fluorine-covered α-cristobalite SiO₂(101) at 4.9 F atoms/nm², etch step (*O)SiF3 + HF(g) + NH3(g) → *OH + NH3(g) + SiF4(g) (HF breaking the last Si-O back bond, with NH3 as the proton's relay; once the site has reacted with 2 HF), computational cell spanning 1.63 nm² in the surface plane by transition-state theory on HSE06-D3(BJ)//r²SCAN+rVV10 (remark: r2SCAN+rVV10 missed its lab check on barriers; a barrierless path may exist; a higher saddle may lie on the way; the products lie above the transition state; the saddle covers only a later part of the step) -> lg(k/s⁻¹) for surmounting the energy barrier from the path's initial geometry at 25 °C 5.5, lg(k/s⁻¹) for surmounting the energy barrier from the path's initial geometry at 250 °C 8.7, lg(k/s⁻¹) for surmounting the energy barrier from the path's initial geometry at 600 °C 10.4
isolated slab with 6 metal-atom layers built from bulk antipolar Pbca HfO₂ in the (100) orientation, orientation given in the axes of a 10.0 × 5.2 × 5.0 Å cell, both faces clean by r²SCAN on r²SCAN+rVV10 geometries (remark: not checked against measurements; it may have no barrier to the lower form; only metastable) -> γ_surf (mean of both faces) 2.11 J/m2, relative energy ΔE referenced to monoclinic P21/c bulk 621.8 meV per cation, absolute difference in E_vac between the top and bottom surfaces 0.00 eV